Compound & Symmetry & Method & Remark & Formation enthalpy [eV per atom] \\
\hline
YHf$_2$Rh$_3$ & P4/mmm & DFT (LDA) & - & -0.9 \\
CaMn$_2$Bi$_2$ & P$\bar{3}$m1 & DFT (r2SCAN) & not the ground state & -0.3 \\